Computed values

compound & case & theory & remark & σ of the initial-state Ga 1s CLS over atoms [eV] & min. Ga 1s ΔE$_B$ (initial state, vs. mean) [eV] & maximum ΔE$_B$(Ga 1s) (initial-state, relative to the atoms' mean) [eV] \\
\hline
amorphous indium gallium zinc oxide with an atomic ratio of In:Ga:Zn = 2:3:1 & 36 Ga atoms, defect-free, quenched sample 2 & r2SCAN meta-GGA & not checked against measurements; a learned potential made the glass & 0.29 & -0.56 & 0.49 \\
amorphous indium gallium zinc oxide with an atomic ratio of In:Ga:Zn = 2:1:2 & 14 Ga atoms, defect-free, quenched sample 1 & r2SCAN meta-GGA & not checked against measurements; a learned potential made the glass & 0.21 & -0.30 & 0.35 \\
amorphous In-Ga-Zn oxide (In:Ga:Zn = 2:2:1) & 28 Ga atoms, defect-free, quenched sample 2 & r2SCAN meta-GGA & not checked against measurements; a learned potential made the glass & 0.24 & -0.38 & 0.55 \\